{"compound": "Ba4Bi2PN", "space_group": "Amm2, orthorhombic", "method": "PBE", "energy of formation [eV per atom]": -0.65}
{"compound": "Mn3Ni2AgP3 (manganese nickel silver phosphide)", "space_group": "Amm2, orthorhombic", "method": "PBEsol", "energy of formation [eV per atom]": -0.32}
{"compound": "CaSrRu2O6 (calcium strontium ruthenium oxide)", "space_group": "Fm-3m, cubic", "method": "MACE-MPA-0 (machine-learned potential)", "energy of formation [eV per atom]": -1.84}
{"compound": "lanthanum lutetium oxide", "space_group": "P-3m1, trigonal", "method": "MACE-MPA-0 (machine-learned potential)", "energy of formation [eV per atom]": -3.62}